Ru(0001) with 1 ML of H in fcc hollow sites, reaction RuCp2 → C10H9Ru* + H* (by C-H scission; RuCp2 = bis(cyclopentadienyl)ruthenium), supercell area 1.01 nm², p_gas = 10 Pa by transition-state theory on rev-vdW-DF2//r²SCAN+rVV10 (remark: this method missed its lab check on sticking probabilities; another reaction may be faster; assumes that the H is carried off) => log10 of the net rate per site in s⁻¹ at 150 °C, ignoring competing reactions -10.1, log10 of the net rate per site in s⁻¹ at 250 °C, ignoring competing reactions -8.1, log10 of the net rate per site in s⁻¹ at 350 °C, ignoring competing reactions -6.7, log10 of the net rate per site in s⁻¹ at 450 °C, ignoring competing reactions -5.7
clean Cu(111) surface, reaction AlMe2(OiPr) → AlMe(OiPr)* + Me* (AlMe2(OiPr) = isopropoxodimethylaluminium) at a full inhibitor layer of acetylacetone (enol) (bound by Hacac → C5H7O2* + ½ H2; 2.7 per nm²), supercell area 1.48 nm², p_gas = 10 Pa by transition-state theory on r²SCAN+rVV10 (remark: not checked against measurements; from a constrained structure, not a true saddle; the inhibitors move aside, over an unknown barrier; the product can fall back, so it assumes a further step that takes 1 s; the top may be a constrained point on the way into the layer; with estimated vibrations) => log10 of the net rate per site in s⁻¹ at 150 °C, ignoring competing reactions -0.9
clean amorphous HfO2, reaction [C6H7N]* + HfCl4 → [C6H7N]·HfCl4* at a full inhibitor layer of aniline (bound by aniline → C6H6N* + H*; 1.7 per nm²), supercell area 1.19 nm², p_gas = 10 Pa by transition-state theory on optB88-vdW//r²SCAN+rVV10 (remark: not checked against measurements; an unconfirmed saddle; one patch of a glass that a learned potential made; the product can fall back, so it assumes a further step that takes 1 s; with estimated vibrations) => log10 of the net rate per site in s⁻¹ at 150 °C, ignoring competing reactions -6.8, log10 of the net rate per site in s⁻¹ at 250 °C, ignoring competing reactions -5.5, log10 of the net rate per site in s⁻¹ at 350 °C, ignoring competing reactions -4.6
clean TiN (100) facet, reaction C4H10O3P* + H2 → BuPO3H2 + H* at a full inhibitor layer of butylphosphonic acid (bound by BuPO3H2 → PC4H10O3* + ½ H2; 5.6 per nm²), supercell area 1.78 nm², p_gas = 10 Pa by transition-state theory on rev-vdW-DF2//r²SCAN+rVV10 (remark: r2SCAN+rVV10 missed its lab check on layers' densities and losses; a higher saddle may lie on the way) => log10 of the net rate per site in s⁻¹ at 150 °C, ignoring competing reactions -31.7, log10 of the net rate per site in s⁻¹ at 250 °C, ignoring competing reactions -23.6, log10 of the net rate per site in s⁻¹ at 350 °C, ignoring competing reactions -19.0, log10 of the net rate per site in s⁻¹ at 450 °C, ignoring competing reactions -16.0
low-cristobalite SiO2(101) carrying 4.9 surface-bound Cl per nm², reaction Cl* + MoOCl4 → MoOCl5* (bound by one of its O in the place of that Cl), supercell area 1.63 nm², p_gas = 10 Pa by transition-state theory on optB88-vdW//r²SCAN+rVV10 (remark: r2SCAN+rVV10 missed its lab check on sticking probabilities; the product can fall back, so it assumes a further step that takes 1 s; with estimated vibrations) => log10 of the net rate per site in s⁻¹ at 150 °C, ignoring competing reactions -11.3, log10 of the net rate per site in s⁻¹ at 250 °C, ignoring competing reactions -10.8, log10 of the net rate per site in s⁻¹ at 350 °C, ignoring competing reactions -11.3, log10 of the net rate per site in s⁻¹ at 450 °C, ignoring competing reactions -11.6
clean W(110) surface, reaction HfCp2Cl2 → Hf(C5H5)2Cl* + Cl* (HfCp2Cl2 = dichlorobis(cyclopentadienyl)hafnium) at a full inhibitor layer of butanethiol (bound by BuSH → C4H9S* + ½ H2; 6.1 per nm²), supercell area 1.48 nm², p_gas = 10 Pa by transition-state theory on rev-vdW-DF2//r²SCAN+rVV10 (remark: not checked against measurements; a structure isn't fully relaxed; a surface atom is drawn up, over an unknown barrier; from a constrained structure, not a true saddle; its electronic state is in doubt; the final products' energy is unknown; with estimated vibrations) => log10 of the net rate per site in s⁻¹ at 150 °C, ignoring competing reactions -90.3, log10 of the net rate per site in s⁻¹ at 250 °C, ignoring competing reactions -73.4, log10 of the net rate per site in s⁻¹ at 350 °C, ignoring competing reactions -61.9